Computed values

Compound, Symmetry, Case, Functional, Remark, Result, observed
TaCu3Se2S2, "Cmm2, orthorhombic", at 300 kelvin, r²SCAN, -, lattice contribution to the thermal conductivity 5.3 W/(m K); monoisotopic lattice thermal conductivity 5.4 W/(m K); polycrystalline lattice thermal conductivity (100 nm grain size) 2.9 W/(m K); lattice component of thermal diffusivity 3.0 mm²/s; isochoric heat capacity per unit volume 1.77 MJ/(m³ K); anharmonic phonon linewidth as a percentage of phonon frequency (weighted by heat capacity) 2.1, -
Sc2Ag2GeO6, "C2/m, monoclinic", at 600 kelvin, r²SCAN, -, lattice contribution to the thermal conductivity 5.3 W/(m K); monoisotopic lattice thermal conductivity 5.3 W/(m K); polycrystalline lattice thermal conductivity (100 nm grain size) 4.0 W/(m K); lattice component of thermal diffusivity 1.9 mm²/s; isochoric heat capacity per unit volume 2.76 MJ/(m³ K); anharmonic phonon linewidth as a percentage of phonon frequency (weighted by heat capacity) 7.0, -
CoCO3, Pnma, at 300 K, r2SCAN+U, -, lattice thermal conductivity κ_L in the a direction 6.5 W/(m K); phonon thermal conductivity along b 7.2 W/(m K); lattice thermal conductivity along [001] 6.0 W/(m K), -
Ba2Cu7(AsO4)6, P-1, at 600 K, r²SCAN, -, lattice thermal conductivity κ_L in the a direction 1.4 W/(m K); phonon thermal conductivity along b 1.1 W/(m K); lattice thermal conductivity along [001] 1.3 W/(m K), -
B1 titanium(IV) carbide, -, at 600 kelvin, r²SCAN, "metallic, and in good metals electrons carry most of the heat; by r2SCAN, their part is 63 W/(m K) at 300 K; the lattice part leaves out scattering by electrons, so may be too high", lattice contribution to the thermal conductivity 34 W/(m K); monoisotopic lattice thermal conductivity 35 W/(m K); polycrystalline lattice thermal conductivity (100 nm grain size) 25 W/(m K); lattice component of thermal diffusivity 9.2 mm²/s; isochoric heat capacity per unit volume 3.68 MJ/(m³ K); anharmonic phonon linewidth as a percentage of phonon frequency (weighted by heat capacity) 1.0, -
CrP2O8, "C2/c, monoclinic", at 300 kelvin, r²SCAN, -, lattice contribution to the thermal conductivity 6.2 W/(m K); monoisotopic lattice thermal conductivity 6.2 W/(m K); polycrystalline lattice thermal conductivity (100 nm grain size) 4.9 W/(m K); lattice component of thermal diffusivity 3.0 mm²/s; isochoric heat capacity per unit volume 2.05 MJ/(m³ K); anharmonic phonon linewidth as a percentage of phonon frequency (weighted by heat capacity) 1.5, -
InZn2AgS4, "I-42m, tetragonal", at 300 kelvin, r²SCAN, -, lattice thermal conductivity κ_L in the a direction 3.7 W/(m K); phonon thermal conductivity along b 3.7 W/(m K); lattice thermal conductivity along [001] 3.3 W/(m K), -
Y4GeO8, "Pnma, orthorhombic", at 600 kelvin, r²SCAN, -, lattice contribution to the thermal conductivity 2.0 W/(m K); monoisotopic lattice thermal conductivity 2.0 W/(m K); polycrystalline lattice thermal conductivity (100 nm grain size) 1.8 W/(m K); lattice component of thermal diffusivity 0.69 mm²/s; isochoric heat capacity per unit volume 2.85 MJ/(m³ K); anharmonic phonon linewidth as a percentage of phonon frequency (weighted by heat capacity) 4.5, -
BaNi(PO4)2, P-3, at 600 K, r2SCAN+U, -, lattice thermal conductivity κ_L in the a direction 3.2 W/(m K); phonon thermal conductivity along b 3.2 W/(m K); lattice thermal conductivity along [001] 1.4 W/(m K), -
CaMnB2O6, "R-3, rhombohedral", at 600 kelvin, r2SCAN+U, -, lattice contribution to the thermal conductivity 6.6 W/(m K); monoisotopic lattice thermal conductivity 6.7 W/(m K); polycrystalline lattice thermal conductivity (100 nm grain size) 5.2 W/(m K); lattice component of thermal diffusivity 1.9 mm²/s; isochoric heat capacity per unit volume 3.48 MJ/(m³ K); anharmonic phonon linewidth as a percentage of phonon frequency (weighted by heat capacity) 2.1, -
V3GaZn2O8, "R-3, rhombohedral", at 600 kelvin, r2SCAN+U, -, lattice contribution to the thermal conductivity 10 W/(m K); monoisotopic lattice thermal conductivity 10 W/(m K); polycrystalline lattice thermal conductivity (100 nm grain size) 6.0 W/(m K); lattice component of thermal diffusivity 2.9 mm²/s; isochoric heat capacity per unit volume 3.62 MJ/(m³ K); anharmonic phonon linewidth as a percentage of phonon frequency (weighted by heat capacity) 2.5, -
SnMn2MgO6, "R3, rhombohedral", at 600 kelvin, r2SCAN+U, -, lattice thermal conductivity κ_L in the a direction 4.1 W/(m K); phonon thermal conductivity along b 4.1 W/(m K); lattice thermal conductivity along [001] 3.1 W/(m K), -
ZnBa2Si2O7, "C2/c, monoclinic", at 600 kelvin, r²SCAN, -, lattice contribution to the thermal conductivity 1.8 W/(m K); monoisotopic lattice thermal conductivity 1.8 W/(m K); polycrystalline lattice thermal conductivity (100 nm grain size) 1.5 W/(m K); lattice component of thermal diffusivity 0.73 mm²/s; isochoric heat capacity per unit volume 2.50 MJ/(m³ K); anharmonic phonon linewidth as a percentage of phonon frequency (weighted by heat capacity) 5.3, -
Ti2PtBa4O10, "Cmce, orthorhombic", at 300 kelvin, r²SCAN, -, lattice contribution to the thermal conductivity 1.9 W/(m K); monoisotopic lattice thermal conductivity 1.9 W/(m K); polycrystalline lattice thermal conductivity (100 nm grain size) 1.6 W/(m K); lattice component of thermal diffusivity 0.84 mm²/s; isochoric heat capacity per unit volume 2.25 MJ/(m³ K); anharmonic phonon linewidth as a percentage of phonon frequency (weighted by heat capacity) 2.8, -
Mg7Ba6H26, "Immm, orthorhombic", at 300 kelvin, r²SCAN, -, lattice thermal conductivity κ_L in the a direction 5.0 W/(m K); phonon thermal conductivity along b 3.0 W/(m K); lattice thermal conductivity along [001] 2.6 W/(m K), -
Sr3SiO5, P4/ncc, at 600 K, r²SCAN, -, lattice thermal conductivity κ_L in the a direction 1.2 W/(m K); phonon thermal conductivity along b 1.2 W/(m K); lattice thermal conductivity along [001] 1.1 W/(m K), -
AlCo2Ta2Sb, "I-42d, tetragonal", at 300 kelvin, r²SCAN, -, lattice contribution to the thermal conductivity 17 W/(m K); monoisotopic lattice thermal conductivity 17 W/(m K); polycrystalline lattice thermal conductivity (100 nm grain size) 8.5 W/(m K); lattice component of thermal diffusivity 7.5 mm²/s; isochoric heat capacity per unit volume 2.29 MJ/(m³ K); anharmonic phonon linewidth as a percentage of phonon frequency (weighted by heat capacity) 0.53, -
ThK2TeO6, "Fm-3m, cubic", at 300 kelvin, r²SCAN, -, lattice contribution to the thermal conductivity 6.2 W/(m K); monoisotopic lattice thermal conductivity 6.2 W/(m K); polycrystalline lattice thermal conductivity (100 nm grain size) 4.8 W/(m K); lattice component of thermal diffusivity 2.8 mm²/s; isochoric heat capacity per unit volume 2.25 MJ/(m³ K); anharmonic phonon linewidth as a percentage of phonon frequency (weighted by heat capacity) 1.7, -
NbLuSr2O6 double perovskite, -, at 600 kelvin, r²SCAN, -, lattice contribution to the thermal conductivity 1.8 W/(m K); monoisotopic lattice thermal conductivity 1.8 W/(m K); polycrystalline lattice thermal conductivity (100 nm grain size) 1.6 W/(m K); lattice component of thermal diffusivity 0.62 mm²/s; isochoric heat capacity per unit volume 2.84 MJ/(m³ K); anharmonic phonon linewidth as a percentage of phonon frequency (weighted by heat capacity) 7.4, -
NbTaLi2O4, "P-6m2, hexagonal", at 300 kelvin, r²SCAN, -, lattice thermal conductivity κ_L in the a direction 28 W/(m K); phonon thermal conductivity along b 28 W/(m K); lattice thermal conductivity along [001] 4.1 W/(m K), -
AlSeO4F, "C2/c, monoclinic", at 300 kelvin, r²SCAN, -, lattice contribution to the thermal conductivity 6.6 W/(m K); monoisotopic lattice thermal conductivity 6.6 W/(m K); polycrystalline lattice thermal conductivity (100 nm grain size) 5.1 W/(m K); lattice component of thermal diffusivity 2.7 mm²/s; isochoric heat capacity per unit volume 2.39 MJ/(m³ K); anharmonic phonon linewidth as a percentage of phonon frequency (weighted by heat capacity) 1.8, -
zinc monoxide (ZnO), "P3m1, trigonal", at 300 kelvin, r²SCAN, -, lattice thermal conductivity κ_L in the a direction 37 W/(m K); phonon thermal conductivity along b 37 W/(m K); lattice thermal conductivity along [001] 33 W/(m K), "ZnO (P63mc): thermal conductivity = 54 W/(m K) (single crystal, along c, 300 K); ZnO (wurtzite, P63mc): thermal conductivity = 60 W/(m K) (in the basal plane)"
CoCrWO6, P42nm, at 600 K, r2SCAN+U, -, lattice contribution to the thermal conductivity 10 W/(m K); monoisotopic lattice thermal conductivity 10 W/(m K); polycrystalline lattice thermal conductivity (100 nm grain size) 6.6 W/(m K); lattice component of thermal diffusivity 2.8 mm²/s; isochoric heat capacity per unit volume 3.74 MJ/(m³ K); anharmonic phonon linewidth as a percentage of phonon frequency (weighted by heat capacity) 2.1, -
CaSrTe2, "R-3m, rhombohedral", at 300 kelvin, r2SCAN+rVV10, -, lattice contribution to the thermal conductivity 6.8 W/(m K); monoisotopic lattice thermal conductivity 7.0 W/(m K); polycrystalline lattice thermal conductivity (100 nm grain size) 4.6 W/(m K); lattice component of thermal diffusivity 5.8 mm²/s; isochoric heat capacity per unit volume 1.17 MJ/(m³ K); anharmonic phonon linewidth as a percentage of phonon frequency (weighted by heat capacity) 1.1, -
magnesium dititanate (MgTi2O5), "Cmcm, orthorhombic", at 600 kelvin, r²SCAN, -, lattice contribution to the thermal conductivity 2.6 W/(m K); monoisotopic lattice thermal conductivity 2.6 W/(m K); polycrystalline lattice thermal conductivity (100 nm grain size) 2.3 W/(m K); lattice component of thermal diffusivity 0.89 mm²/s; isochoric heat capacity per unit volume 2.87 MJ/(m³ K); anharmonic phonon linewidth as a percentage of phonon frequency (weighted by heat capacity) 7.6, -
Sc2Pr2BaO7, "P4_2/mnm, tetragonal", at 600 kelvin, r²SCAN, -, lattice contribution to the thermal conductivity 2.3 W/(m K); monoisotopic lattice thermal conductivity 2.3 W/(m K); polycrystalline lattice thermal conductivity (100 nm grain size) 2.0 W/(m K); lattice component of thermal diffusivity 0.85 mm²/s; isochoric heat capacity per unit volume 2.72 MJ/(m³ K); anharmonic phonon linewidth as a percentage of phonon frequency (weighted by heat capacity) 5.9, -
ZrSrGe2O7, "C2, monoclinic", at 600 kelvin, r²SCAN, -, lattice thermal conductivity κ_L in the a direction 1.8 W/(m K); phonon thermal conductivity along b 1.2 W/(m K); lattice thermal conductivity along [001] 1.8 W/(m K), -
V2O11Se2, "C2/c, monoclinic", at 300 kelvin, r²SCAN, -, lattice thermal conductivity κ_L in the a direction 3.4 W/(m K); phonon thermal conductivity along b 2.5 W/(m K); lattice thermal conductivity along [001] 2.5 W/(m K), -
painite (CaAl9ZrO18B), -, at 300 kelvin, r²SCAN, -, lattice thermal conductivity κ_L in the a direction 5.4 W/(m K); phonon thermal conductivity along b 5.4 W/(m K); lattice thermal conductivity along [001] 8.3 W/(m K), -
Al5As3Se3, "Pmm2, orthorhombic", at 600 kelvin, r²SCAN, -, lattice contribution to the thermal conductivity 7.1 W/(m K); monoisotopic lattice thermal conductivity 7.3 W/(m K); polycrystalline lattice thermal conductivity (100 nm grain size) 4.5 W/(m K); lattice component of thermal diffusivity 4.3 mm²/s; isochoric heat capacity per unit volume 1.67 MJ/(m³ K); anharmonic phonon linewidth as a percentage of phonon frequency (weighted by heat capacity) 1.2, -
AgAl5Te8, P-42m, at 600 K, r2SCAN+rVV10, -, lattice thermal conductivity κ_L in the a direction 1.6 W/(m K); phonon thermal conductivity along b 1.6 W/(m K); lattice thermal conductivity along [001] 0.56 W/(m K), -
CuY2RbS4, "Cmcm, orthorhombic", at 300 kelvin, r²SCAN, -, lattice contribution to the thermal conductivity 3.1 W/(m K); monoisotopic lattice thermal conductivity 3.1 W/(m K); polycrystalline lattice thermal conductivity (100 nm grain size) 2.1 W/(m K); lattice component of thermal diffusivity 1.9 mm²/s; isochoric heat capacity per unit volume 1.65 MJ/(m³ K); anharmonic phonon linewidth as a percentage of phonon frequency (weighted by heat capacity) 1.9, -